Simulation summary

Q: What does DFT-PBE give for HfO<sub>8</sub>TiZr<sub>2</sub> (space group Pmm2, orthorhombic)?
A: The cell volume per atom is 11.2 Å³ per atom.